crystal & symmetry & method & density of states within about 0.4 eV of the Fermi level [states/eV per atom] \\
\hline
rhombohedral Ta₂Si₄C₅ & R3̄m, #166 & optB88-vdW & 0.181 \\
monoclinic ordered TiSi₀.₆₂₅Ge₀.₃₇₅ & Cm, #8 & revTPSS & 0.554 \\